DFT results

According to rev-vdW-DF2 on r2SCAN+rVV10 geometries, one N2 molecule in bond-switching model of amorphous SiO$_{2}$ at normal density (lowest-energy solute site in one amorphous cell, centred 3.13 Å from the nearest atom of the solute-free host, minimum solute–host separation r(N–O) = 3.05 Å) (remark: not checked against measurements; the glass is a bond-switching model) has an energy of solution from the gas phase (negative if energetically favourable) of -0.25 eV. At the DFT (r2SCAN) level, substitutional Pt on the Al site in cubic ruthenium aluminide [Pm$\bar{3}$m, no. 221] (chemical-potential range limited by precipitation of the pure elements or by vacancies forming spontaneously, without other compounds as competing phases) (remark: not checked against measurements) shows an E$_{sol}$(Pt), Ru-rich, μ_Pt = E$_{bulk}$(Pt) of 0.49 eV and an E$_{sol}$(Pt), Al-rich, μ_Pt = E$_{bulk}$(Pt) of 1.91 eV. According to PBEsol on rescaled r2SCAN geometries, an interstitial P atom in hexagonal ruthenium metal [P6$_{3}$/mmc, no. 194] (most favorable site, P 6-fold coordinated to Ru, μ_P referenced to PH$_{3}$ consumed and H$_{2}$ formed) (remark: not checked against measurements; the small cell strains the interstitial, raising its energy) has a dissolution energy neglecting zero-point vibrations of 3.43 eV and a ΔE$_{sol}$ (with r2SCAN ZPE correction) of 3.29 eV. According to PBEsol on rescaled r2SCAN geometries, H trapped at a vacancy in Pt [Fm-3m] (H next to 3 Pt, including the vacancy's formation, H taken from H2 gas) (remark: not checked against measurements; run without spin, though r2SCAN would give the crystal moments) has a dissolution energy neglecting zero-point vibrations of 0.67 eV and a ΔE$_{sol}$ (with r2SCAN ZPE correction) of 0.71 eV. At the r2SCAN on r2SCAN+rVV10 geometries level, one Ne atom in hydrogen-containing amorphous carbon (36 at.% H, cell formula C$_{96}$H$_{54}$) (lowest-energy solute site in one amorphous cell, centred 2.61 Å from the nearest atom of the solute-free host, minimum solute–host separation r(Ne–H) = 2.61 Å) (remark: not checked against measurements; the glass is a bond-switching model) shows an energy of solution from the gas phase (negative if energetically favourable) of -0.06 eV. At the DFT (r2SCAN) level, an added La atom in a-SiN:H (H content 20 at.%) (q = +2, midgap Fermi level, mean over the most stable site in each supercell) (remark: not checked against measurements; the glass is a bond-switching model; charge or spin leaves the guest in some cells; the guest binds to a flaw of the glass in some cells) shows a formation energy in the La-rich limit (bulk La reference) of -0.96 eV and a solution energy relative to an isolated La atom of -4.89 eV. At the RPBE on rescaled r2SCAN geometries level, an interstitial S atom in cubic iridium [Fm$\bar{3}$m, no. 225] (ground-state configuration, S adjacent to 6 Ir, S$_{2}$ gas as the S reservoir) (remark: not checked against measurements; the small cell strains the interstitial, raising its energy) shows a dissolution energy neglecting zero-point vibrations of 4.33 eV and a ΔE$_{sol}$ (with r2SCAN ZPE correction) of 4.40 eV. According to DD-PBE0 on r2SCAN geometries, an extra Ga atom in amorphous AlN (charge 0, mean over cells' lowest sites) (remark: not checked against measurements; a learned potential made the glass; charge or spin leaves the guest in some cells) has a solution energy relative to an isolated Ga atom of -0.64 eV. At the PBE0-D3(BJ) on r2SCAN+rVV10 geometries level, one H2O molecule in Si$_{4}$O$_{5}$N$_{2}$ (amorphous) (lowest-energy solute site in one amorphous cell, centred 2.26 Å from the nearest atom of the solute-free host, minimum solute–host separation r(H–O) = 2.05 Å) (remark: not checked against measurements; a learned potential made the glass; for the intact gas, which may also react with the glass) shows an energy of solution from the gas phase (negative if energetically favourable) of -0.67 eV. At the DFT (r2SCAN) level, F bound to the Al vacancy in tetragonal titanium trialuminide [I4/mmm, no. 139] (most favorable of the nonequivalent Al sites, F surrounded by 2 Ti and 2 Al, counting the cost of creating the vacancy, F supplied by HF with H$_{2}$ evolution, Al chemical potential from its elemental phase) (remark: not checked against measurements) shows a dissolution energy neglecting zero-point vibrations of 2.15 eV and a ZPE-corrected solution energy of 2.07 eV. At the DFT (r2SCAN) level, a single interstitial Zn atom in a-Al$_{2}$O$_{3}$ (charge state q = 0, lowest-energy site per supercell, averaged over supercells) (remark: not checked against measurements; a learned potential made the glass) shows a formation energy in the Zn-rich limit (bulk Zn reference) of 1.87 eV and a solution energy relative to an isolated Zn atom of 0.39 eV. According to optB86b-vdW on r2SCAN geometries, substitutional Co on the C site in cubic titanium monocarbide [Fm$\bar{3}$m, no. 225] (remark: not checked against measurements) has a defect formation energy of dissolved Co, carbon chemical potential from diamond, Co from its bulk of 3.97 eV. At the DFT (r2SCAN) level, substitutional Zn on the Ni site in cubic nickel monoaluminide [Pm$\bar{3}$m, no. 221] (chemical-potential range limited by precipitation of the pure elements or by vacancies forming spontaneously, without other compounds as competing phases) (remark: not checked against measurements) shows an E$_{sol}$(Zn), Ni-rich, μ_Zn = E$_{bulk}$(Zn) of 1.41 eV and an E$_{sol}$(Zn), Al-rich, μ_Zn = E$_{bulk}$(Zn) of 0.35 eV. According to RPBE on r2SCAN geometries, Al on N's site in Nb2N [P-31m] (the lowest of the inequivalent sites, rich limits set by the pure elements or spontaneous vacancies, ignoring other compounds) (remark: not checked against measurements) has an E$_{sol}$(Al), Nb-rich, μ_Al = E$_{bulk}$(Al) of 3.43 eV and an E$_{sol}$(Al), N-rich, μ_Al = E$_{bulk}$(Al) of 5.87 eV. At the rev-vdW-DF2 on r2SCAN+rVV10 geometries level, one Ar atom in amorphous SiN:H network in which H makes up 20% of the atoms (Si$_{44}$N$_{62}$H$_{26}$ cell) (lowest-energy solute site in one amorphous cell, centred 2.05 Å from the nearest atom of the solute-free host, minimum solute–host separation r(Ar–H) = 2.28 Å) (remark: not checked against measurements; the glass is a bond-switching model) shows an energy of solution from the gas phase (negative if energetically favourable) of 0.55 eV. According to RPBE on rescaled r2SCAN geometries, H bound to the Mo vacancy in cubic trimolybdenum silicide [Pm$\bar{3}$n, no. 223] (H neighboring 3 Mo and 1 Si, vacancy creation included, reference states: H$_{2}$(g) for added H, elemental molybdenum for removed Mo) (remark: not checked against measurements) has a dissolution energy neglecting zero-point vibrations of 2.19 eV and a ΔE$_{sol}$ (with r2SCAN ZPE correction) of 2.27 eV. According to PBEsol on r2SCAN geometries, an extra Al atom in amorphous W39Si23N38 (relaxed from the largest voids, mean over sites) (remark: not checked against measurements; a learned potential made the glass; the glass settled further at some sites) has a formation energy in the Al-rich limit (bulk Al reference) of -0.97 eV. According to DFT (r2SCAN), a single interstitial Ru atom in a-ZrO$_{2}$ (charge state q = 0, lowest-energy site per supercell, averaged over supercells) (remark: not checked against measurements; a learned potential made the glass) has a formation energy in the Ru-rich limit (bulk Ru reference) of 2.94 eV and a solution energy relative to an isolated Ru atom of -3.34 eV. According to RPBE on rescaled r2SCAN geometries, F bound to the Al vacancy in tetragonal titanium aluminide [P4/mmm, no. 123] (F coordinated by 4 Ti, vacancy formation energy included, F from HF releasing H$_{2}$, removed Al referenced to elemental Al) (remark: not checked against measurements; run without spin, though r2SCAN would give the crystal moments) has a dissolution energy neglecting zero-point vibrations of 2.03 eV and a ΔE$_{sol}$ (with r2SCAN ZPE correction) of 1.98 eV. At the rev-vdW-DF2 on r2SCAN+rVV10 geometries level, one Kr atom in PSG with a 1:8 P:Si atomic ratio (modeled as Si$_{32}$P$_{4}$O$_{74}$) (lowest-energy solute site in one amorphous cell, centred 3.26 Å from the nearest atom of the solute-free host, minimum solute–host separation r(Kr–O) = 3.29 Å) (remark: not checked against measurements; the glass is a bond-switching model) shows an energy of solution from the gas phase (negative if energetically favourable) of -0.30 eV. According to DFT (r2SCAN), an interstitial Zn atom in cubic tantalum monocarbide [Fm$\bar{3}$m, no. 225] (remark: not checked against measurements) has a Zn defect formation energy (reference: elemental bulk Zn) of 8.10 eV. According to HSE06 on r2SCAN geometries, a single interstitial Cu atom in a-SiO$_{2}$ (charge state q = 0, lowest-energy site per supercell, averaged over supercells) (remark: not checked against measurements; a learned potential made the glass) has a solution energy relative to an isolated Cu atom of 0.22 eV. According to PBE0-D3(BJ) on r2SCAN+rVV10 geometries, one NH3 molecule in amorphous Si$_{40}$O$_{40}$N$_{18}$C$_{10}$H$_{14}$ cell representing SiOCN with 11 at.% H (lowest-energy solute site in one amorphous cell, centred 2.25 Å from the nearest atom of the solute-free host, minimum solute–host separation r(H–O) = 2.10 Å) (remark: not checked against measurements; the glass is a bond-switching model) has an energy of solution from the gas phase (negative if energetically favourable) of -0.67 eV. According to DFT (r2SCAN), substitutional Al on the Ta site in trigonal ditantalum nitride [P$\bar{3}$1m, no. 162] (remark: not checked against measurements) has an E$_{sol}$(Al), μ_Al = E$_{bulk}$(Al), μ_Ta = E$_{bulk}$(Ta) of 1.38 eV.